Simulation summary

We ran BEEF-vdW on rev-vdW-DF2 geometries on an ordered monolayer of the carboxylic acid C19H38O2 (R-COOH → RCOO* + ½ H2, R = octadecyl) on bare WC(0001), ending in W (5.47 molecules per nm², 2 per cell) (remark: this kind of calculation missed its lab check; such changes were mostly too negative; a carboxylate has bent over, and binds through its carbon too) and found that its change in work function on coating is -1.11 eV.
We ran r²SCAN+rVV10 on rev-vdW-DF2 geometries on an ordered monolayer of the carboxylic acid C8H8O2 (R-COOH → RCOO* + H*, R = benzyl, H* on a surface anion) on bare wurtzite ZnO(10-10) (surface density 3.98 molecules per nm², 2 in each cell) (remark: this kind of calculation missed its lab check; such changes were mostly too negative) and found that its change in work function on coating (the step in the vacuum level, with no band bending) is -0.36 eV.
We ran BEEF-vdW on rev-vdW-DF2 geometries on an ordered monolayer of the carboxylic acid C13H10O2 (R-COOH → RCOO* + ½ H2, R = biphenyl-4-yl) on bare Ir(111) substrate (surface density 4.49 molecules per nm², 2 in each cell) (remark: this kind of calculation missed its lab check; such changes were mostly too negative) and found that its change in work function on coating is -2.31 eV.
When an ordered monolayer of the carboxylic acid C7H5F9O2 (R-COOH → RCOO* + ½ H2, R = 1H,1H,2H,2H-perfluorohexyl) on bare Cu(100) substrate (surface density 2.25 molecules per nm², 1 in each cell) is calculated with r²SCAN+rVV10 on rev-vdW-DF2 geometries (remark: this kind of calculation missed its lab check; such changes were mostly too negative), the change in work function on coating is -0.03 eV.
When an ordered monolayer of the carboxylic acid C9H18O2 (R-COOH → RCOO* + ½ H2, R = octyl) on bare W(110) substrate (surface density 4.72 molecules per nm², 1 in each cell) is calculated with optB88-vdW on rev-vdW-DF2 geometries (remark: this kind of calculation missed its lab check; such changes were mostly too negative; noisy by about 0.05 eV; a carboxylate has bent over, and binds through its carbon too), the change in work function on coating is -1.09 eV.
We ran BEEF-vdW on rev-vdW-DF2 geometries on an ordered monolayer of the amine C4H11N (R-NH2 → RNH2*, R = butyl) on uncoated AlN(10-10) substrate (surface density 2.59 molecules per nm², 2 in each cell) (remark: this kind of calculation missed its lab check; such changes were mostly too negative; protons moved, so the layer isn't quite the equation's product) and found that its change in work function on coating (the step in the vacuum level, with no band bending) is -1.00 eV.
We ran r²SCAN+rVV10 on rev-vdW-DF2 geometries on an ordered monolayer of the phosphonic acid C11H25O4P (R-PO(OH)2 → RPO3H* + ½ H2, R = 11-hydroxyundecyl) on bare Ag(111) substrate (surface density 3.47 molecules per nm², 1 in each cell) (remark: this kind of calculation missed its lab check; such changes were mostly too negative) and found that its change in work function on coating is -0.05 eV.
We ran optB88-vdW on rev-vdW-DF2 geometries on an ordered monolayer of the thiol C6HF5S (R-SH → RS* + ½ H2, R = pentafluorophenyl) on bare Ta(110) (3.72 molecules per nm², 2 per cell) (remark: this kind of calculation missed its lab check; such changes were mostly too negative; noisy by about 0.05 eV; a packing with broken molecules is lower, so the layer may not last) and found that its change in work function on coating is -0.24 eV.
When an ordered monolayer of the silanetriol C11H27NO3Si (O-H* + R-Si(OH)3 → O-Si(OH)2R* + H2O, R = 11-aminoundecyl) on α-quartz SiO2(0001) with 9.7 geminal silanols per nm² (3.25 molecules per nm², 2 per cell) is calculated with BEEF-vdW on rev-vdW-DF2 geometries (remark: this kind of calculation missed its lab check; such changes were mostly too negative; the silanes aren't cross-linked), the change in work function on coating (the step in the vacuum level, with no band bending) is 0.35 eV.
We ran rev-vdW-DF2 on an ordered monolayer of the carboxylic acid C11H5F17O2 (R-COOH → RCOO* + ½ H2, R = 1H,1H,2H,2H-perfluorodecyl) on bare Au(111) substrate (surface density 2.29 molecules per nm², 1 in each cell) (remark: this kind of calculation missed its lab check; such changes were mostly too negative; without the herringbone reconstruction) and found that its change in work function on coating is 0.68 eV.
We ran optB88-vdW on rev-vdW-DF2 geometries on an ordered monolayer of C6H6O (R-OH → RO* + ½ H2, R = phenyl) on bare Mo(110) substrate (surface density 4.77 molecules per nm², 2 in each cell) (remark: this kind of calculation missed its lab check; such changes were mostly too negative; noisy by about 0.05 eV) and found that its change in work function on coating is -1.51 eV.
When an ordered monolayer of the aminosilane C10H16F9NSi (O-H* + R-SiMe2(NMe2) → O-SiMe2R* + HNMe2, R = 1H,1H,2H,2H-perfluorohexyl) on 4H-SiC(0001), with one OH on each top Si atom (2.04 molecules per nm², 1 per cell) is calculated with rev-vdW-DF2 (remark: this kind of calculation missed its lab check; on the hexagonally stacked one of this polytype's two terraces; such changes were mostly too negative; the uncoated slab has two close forms, which differ in work function), the change in work function on coating (the step in the vacuum level, with no band bending) is 0.51 eV.
We ran BEEF-vdW on rev-vdW-DF2 geometries on an ordered monolayer of the carboxylic acid C7H5F9O2 (R-COOH → RCOO* + H*, R = 1H,1H,2H,2H-perfluorohexyl, H* on a surface anion) on bare monoclinic ZrO2(-111) substrate (surface density 3.38 molecules per nm², 3 in each cell) (remark: this kind of calculation missed its lab check; such changes were mostly too negative) and found that its change in work function on coating (the step in the vacuum level, with no band bending) is 0.27 eV.
When an ordered monolayer of the sulfonic acid C4H10O3S (R-SO3H → RSO3* + H*, R = butyl, H* on a surface anion) on uncoated MgO(100) substrate (surface density 3.79 molecules per nm², 1 in each cell) is calculated with optB88-vdW on rev-vdW-DF2 geometries (remark: this kind of calculation missed its lab check; such changes were mostly too negative), the change in work function on coating (the step in the vacuum level, with no band bending) is 1.89 eV.
When an ordered monolayer of the phosphonic acid C8H19O3P (R-PO(OH)2 → RPO3* + H2, R = octyl) on bare Ni(111) (3.85 molecules per nm², 1 per cell) is calculated with r²SCAN+rVV10 on rev-vdW-DF2 geometries (remark: this kind of calculation missed its lab check; such changes were mostly too negative), the change in work function on coating is -0.39 eV.
We ran r²SCAN+rVV10 on rev-vdW-DF2 geometries on an ordered monolayer of the sulfonic acid C18H38O3S (R-SO3H → RSO3* + H*, R = octadecyl, H* on a surface anion) on bare tetragonal SrTiO3(001), SrO-ended (2.2 molecules per nm², 2 per cell) (remark: this kind of calculation missed its lab check; such changes were mostly too negative) and found that its change in work function on coating (the step in the vacuum level, with no band bending) is 1.76 eV.